Calculated properties

HSE06 gives ScIn3AlN5 [R3m] (+2% uniaxial strain along [1-100]) a minimum optical phonon frequency ω_min at the Γ point (imaginary modes negative) of 56.87 1/cm.
PBE0 gives Al2CrN3 [C2/m] (on the lattice of Sc2CrN3) a largest atomic spin magnetic moment of 2.807 μ_B.
PBEsol predicts that hexagonal Pt2Ge [P63/mmc] has a D(E) averaged from about 0.2 eV below to about 0.2 eV above EF of 0.518 states/eV per atom.
LDA gives triclinic HfTiSn2S4Se4 [P1] a computed band gap of 0.00 eV.
r2SCAN predicts that rhombohedral Ga5P3Sb2 [R3m] (on the lattice of In5P3Sb2) (remark: without LO-TO splitting) has a highest optical phonon frequency at Γ of 280 1/cm.
LDA predicts that hexagonal Ti6AuAs2 [P-62m] has a ΔEf of -0.69 eV atom⁻¹.
HSE06 gives tetragonal CsKLi2S2 [P4mm] a computed band gap of 3.55 eV.
r2SCAN+rVV10 gives trigonal Sn2PtSe6 [P-31m] (+1.5% biaxial strain in the (0001) plane, other dimensions held) (remark: without LO-TO splitting) a highest optical phonon frequency at Γ of 233 1/cm.
r2SCAN gives tetragonal HfZrIr2As2 [P-4m2] an average volume per atom of 19.0 A^3/atom.
TM predicts that cubic chromium disulfide (CrS2) [Pa-3] has a D(E) averaged from about 0.4 eV below to about 0.4 eV above EF of 0.204 states/eV per atom, a spin polarisation near the Fermi level of -12.67 % and a largest atomic spin magnetic moment of 2.575 μ_B.
r2SCAN gives trigonal KIrSe2 [P-3m1] a CBM effective mass of 0.38 mₑ.
r2SCAN gives hexagonal TaGeSe2 [P-6m2] a density of 7.704 g cm⁻³, a mean distance to the closest neighbouring atom of 2.627 Å, a lattice constant a of 3.392 Å, a c lattice constant of 8.904 Å and a mean bond length between the Ge site and its 2 nearest neighbours of 2.776 Å.
rVV10 gives rhombohedral SnAs2Se4 [R-3m] a minimum optical phonon frequency ω_min at the Γ point (imaginary modes negative) of -42.70 1/cm.
Stillinger-Weber (force field) gives rhombohedral Zn4S3Te [R3m] (-3% uniaxial strain along [0001]) a minimum optical phonon frequency ω_min at the Γ point (imaginary modes negative) of 59.22 1/cm.
PET-OMAD-S (machine-learned potential) gives Ge3Pb6C [R3m] an average volume per atom of 30.7 A^3/atom.
WC predicts that cubic Na3TeF [Pm-3m] (-2.4% biaxial strain in the (001) plane, other dimensions held) has an E_strain of 5.987 meV atom⁻¹ and a mean in-plane normal stress in the tension-positive convention of -2.107 GPa.
r2SCAN predicts that tetragonal Zr2AgAl [P4/mmm] (+1% uniaxial strain along [110]) has an average volume per atom of 19.4 A^3/atom.
PET-OMAD-S (machine-learned potential) gives triclinic AlGa3Te6 [P1] a ΔEf of -0.29 eV atom⁻¹.
SCAN+rVV10 gives monoclinic ScB3N4 [Pm] a computed band gap of 0.98 eV.
PBEsol gives tetragonal Ti2ZrNi4Sb4 [I-42m] (+4.5% shear strain between [100] and [001]) (remark: without LO-TO splitting) a highest optical phonon frequency at Γ of 282 1/cm.
evGW0@r2SCAN predicts that orthorhombic silicon disulfide (SiS2) [C2221] has a computed band gap of 4.52 eV.
r2SCAN gives Heusler ScNi2Sn [Fm-3m] a D(E) averaged from about 0.2 eV below to about 0.2 eV above EF of 0.600 states/eV per atom, a Fermi velocity averaged over the Fermi surface of 3.911 10⁵ m/s, a Drude ħω_p (rms average over x, y and z) of 3.931 eV and a ρ0λ averaged over transport directions of 13.52 10⁻¹⁶ Ω m².
PBEsol+SOC predicts that MgLaSn [I4/mmm] has a computed band gap of 0.00 eV.
PET-MAD-S 1.6 (machine-learned potential) predicts that hexagonal YZrCu2In2 [P-6m2] has an elastic stiffness constant C44 of 56.17 GPa, a Poisson's ratio νH in the Hill approximation of 0.280, a polycrystalline longitudinal sound velocity of 4.478 km/s, a transverse wave speed cT in a polycrystalline solid of 2.474 km/s and a Debye temperature from elastic constants of 301.0 K.